| Formula | Symmetry | Case | Functional | Result |
|---|---|---|---|---|
| CoNiSi4 | P4/mmm | -0.75% uniaxial strain along [100] | PBE | density of states N(E) averaged over approximately E$_{F}$ ± 0.2 eV 0.199 states/eV per atom; total energy per atom referenced to zero strain 0.506 meV atom⁻¹; uniaxial stress (+ tensile, − compressive) -1.458 GPa |
| β-germanium nitride | P6$_{3}$/m, No. 176 | uniaxial strain ∥ [1$\bar{1}$00]: -1.5% | PET-OMat-S+D3(BJ) (machine-learned potential) | total energy per atom referenced to zero strain 1.812 meV atom⁻¹; uniaxial stress (+ tensile, − compressive) -3.073 GPa |